DFT results

r²SCAN+rVV10//rev-vdW-DF2 gives Ti(N(CH3)2)2(NH) adsorbed on N/Ti-terminated TiN(100) (remark: the same calculation in rev-vdW-DF2 missed its lab check) a formation energy (against Ti(s), CH4(g), NH3(g) and H2(g)) of 0.46 eV.

rev-vdW-DF2 predicts that Ti(cyclo[CCHCHCHCH]) adsorbed on Al-terminated Al3Ti(110) (remark: this method missed its lab check) has a formation energy (against Ti(s), CH4(g) and H2(g)) of 4.76 eV.

optB88-vdW//rev-vdW-DF2 gives CHCHCHCHCC* on Mo(111) (remark: the same calculation in rev-vdW-DF2 missed its lab check) a formation energy (against CH4(g) and H2(g)) of 4.91 eV.

rev-vdW-DF2 gives CH3CHCH3 on the Si/Ti-terminated C54 TiSi2(131) surface (a < b < c setting) (remark: this method missed its lab check) a formation energy (against CH4(g) and H2(g)) of 1.16 eV.